Computed values

Calculations on CsMn$_{2}$V$_{2}$O$_{7}$Cl [Pma2, orthorhombic] with r²SCAN+U yield a shear modulus of 17.9 GPa, a Young's modulus of 47.2 GPa, a Poisson ratio of 0.32, a density of 3.72 g/cm³, a hydrostatic bulk modulus of 42.4 GPa and a universal anisotropy index of 1.6.
With r2SCAN, we obtain for La$_{2}$RuRh$_{3}$P$_{4}$ [P-4m2, tetragonal] a shear modulus of 84.3 GPa, a Young's modulus of 215 GPa, a Poisson ratio of 0.28, a density of 7.97 g/cm³, a hydrostatic bulk modulus of 161 GPa and a universal anisotropy index of 0.03.
Calculations on Y$_{6}$N$_{3}$SeS$_{2}$ [C2/m, monoclinic] with r2SCAN yield a shear modulus of 81.3 GPa, a Young's modulus of 200 GPa, a Poisson ratio of 0.23, a density of 5.49 g/cm³, a hydrostatic bulk modulus of 122 GPa and a universal anisotropy index of 0.24.
Calculations on TiTa$_{2}$Mn$_{3}$ [P4/mmm, tetragonal] with r2SCAN yield a shear modulus of 98.1 GPa, a Young's modulus of 256 GPa, a Poisson ratio of 0.31, a density of 11.5 g/cm³, a hydrostatic bulk modulus of 221 GPa and a universal anisotropy index of 0.77.
Calculations on weberite Cd$_{2}$Sb$_{2}$O$_{7}$ with r2SCAN yield a shear modulus of 86.8 GPa, a Young's modulus of 223 GPa, a Poisson ratio of 0.28, a density of 7.04 g/cm³, a hydrostatic bulk modulus of 171 GPa and a universal anisotropy index of 0.06.
With r2SCAN, we obtain for KPbB$_{5}$O$_{9}$ [P2$_{1}$/c, monoclinic] a shear modulus of 23.6 GPa, a Young's modulus of 56.0 GPa, a Poisson ratio of 0.18, a density of 3.80 g/cm³, a hydrostatic bulk modulus of 26.2 GPa and a universal anisotropy index of 1.9.
Calculations on V12Rh3Ga [Pmmm] with r2SCAN yield a shear modulus of 106 GPa, a Young's modulus of 275 GPa, a Poisson ratio of 0.29, a density of 7.69 g/cm³, a hydrostatic bulk modulus of 221 GPa and a universal anisotropy index of 0.25.
With r2SCAN, we obtain for KSr$_{3}$RhO$_{6}$ [R-3c, rhombohedral] a shear modulus of 47.0 GPa, a Young's modulus of 119 GPa, a Poisson ratio of 0.27, a density of 5.12 g/cm³, a hydrostatic bulk modulus of 85.8 GPa and a universal anisotropy index of 0.06.